Computed values

Calculations on Ta<sub>2</sub>VO<sub>6</sub>(103) surface (I4<sub>1</sub>/amd) with r2SCAN meta-GGA yield a vacuum work function of 3.79 eV.
With DFT (PBEsol), we obtain for the (100) surface of rock-salt VC (Fm-3m) a vacuum work function of 4.33 eV. In experiments on VC (Fm-3m), the work function is 3.85 eV (298 K).
With r2SCAN meta-GGA, we obtain for the (0001) surface of V2B5 (P6/mmm) a vacuum work function of 6.51 eV.
With r2SCAN meta-GGA, we obtain for GdCu<sub>5</sub>In(10-14) surface (R-3m) a vacuum work function of 3.30 eV.
With r2SCAN meta-GGA, we obtain for YPt<sub>5</sub>Al(111) surface (P4/mmm) a vacuum work function of 4.47 eV.
With r2SCAN meta-GGA, we obtain for Nb<sub>2</sub>Re(01-11) surface (P-3m1) a vacuum work function of 4.51 eV.
Calculations on WB<sub>3</sub>(11-20) surface (P-3m1) with r2SCAN meta-GGA yield a vacuum work function of 4.83 eV.
Calculations on Mn<sub>2</sub>Ni<sub>3</sub>Ga(100) surface (I4/mmm) with r2SCAN meta-GGA yield a vacuum work function of 4.46 eV.
With r2SCAN meta-GGA, we obtain for Ti<sub>9</sub>O<sub>2</sub>N<sub>4</sub>(11-22) surface (P-3c1) a vacuum work function of 3.66 eV.
Calculations on the (0001) surface of Zr3Pb2C2 (R-3m) with r2SCAN meta-GGA yield a vacuum work function of 4.86 eV.
With r2SCAN meta-GGA, we obtain for Hf<sub>3</sub>Ge(101) surface (P4<sub>2</sub>/n) a vacuum work function of 3.73 eV.
Calculations on Ge<sub>2</sub>SiP<sub>4</sub>(100) surface (I-42m) with r2SCAN meta-GGA yield a vacuum work function of 5.20 eV.
With r2SCAN meta-GGA, we obtain for MgCo<sub>3</sub>B<sub>2</sub>(20-21) surface (P6/mmm) (spin-unpolarized) a vacuum work function of 4.52 eV.
Calculations on the (01-11) surface of Hf4N (P-3m1) with r2SCAN meta-GGA yield a vacuum work function of 3.74 eV.
Calculations on TaNb<sub>2</sub>O<sub>6</sub>(001) surface (P4<sub>2</sub>/mnm) with r2SCAN meta-GGA yield a vacuum work function of 3.17 eV.
With r2SCAN meta-GGA, we obtain for C40 TaSi<sub>2</sub>(20-21) surface (P6<sub>4</sub>22) a vacuum work function of 4.43 eV. When TaSi2 (P6222) is measured, the work function is 4.71 eV (298 K).